Task: estimate the BLYP result for WSn3Cd3O12 in R3, No. 146.
Answer: calculated widest gap near the Fermi level 1.472 eV and calculated gap between filled and empty levels 1.472 eV

Q: What does HSE12s give for the (110) surface plane of AlN in P42/mnm, No. 136 (13.1 Å thick film)?
A: The ionization potential is 6.57 eV.
Experiment gives AlN (P63mc) an ionisation energy of 9.5 eV (air-exposed epitaxial film, unchanged after sputter and anneal, synchrotron ARUPS).

Q: What does r2SCAN+SOC give for Nb2YBa3O9 in P-3m1, No. 164?
A: The density of states within about 0.4 eV of the Fermi level is 0.230 states/eV per atom.

Task: estimate the optPBE-vdW result for the (001) surface plane of Pd2Ta in I4/mmm, No. 139 (12.5 Å thick film).
Answer: density of states within about 0.2 eV of the Fermi level 0.727 states/eV per atom

Q: What does r2SCAN give for ZnMg3Cu4Au in Fmm2, No. 42?
A: The mean distance from Mg to its 12 nearest neighbours is 2.787 Å.

Task: estimate the r2SCAN+rVV10 result for a neutral vacancy on the manganese sublattice (site 2 of 2) in Bi2MnTe4 in P-1, No. 2 (28 atoms/cell) (remark: not the ground state).
Answer: net spin moment of the cell 13 μB and largest spin moment on one atom 4.481 μB

Task: estimate the r2SCAN+SOC result for aluminum replacing gallium (next to 6 Ga, 6 Pd and 1 Pt) in Ga4Pd3Pt in R3, No. 146 (1 of 16 replaced).
Answer: density of states within about 0.4 eV of the Fermi level 0.248 states/eV per atom

Q: What does PBEsol give for the (11-20) surface of BaSrBiAt in R3m (10.0 Å film)?
A: The ionization potential is 3.52 eV.